Calculated properties

Formula	Symmetry	Case	Theory	Fraction of the mode's kinetic energy on an N atom 1.88 Å from the defect's Li (larger fraction of 2 such atoms)	Proportion of the vibrational mode's kinetic energy carried by an N neighbour 1.88 Å away from the Li of the defect (lesser share of 2 such neighbours)	Kinetic energy fraction of the mode localized on a Fe neighbor at 2.34 Å from the defect Li	Kinetic energy fraction of the mode localized on a Ga neighbor at 2.34 Å from the defect Li
wurtzite gallium(III) nitride	P63mc	pair made of lithium at an interstitial site and an iron dopant on a gallium site, charge 0, Cs symmetry, local vibrational mode: the 4th highest of 6, mostly of atoms other than the defect's Li, in a phonon gap	r²SCAN	0.40	0.36	0.03	0.02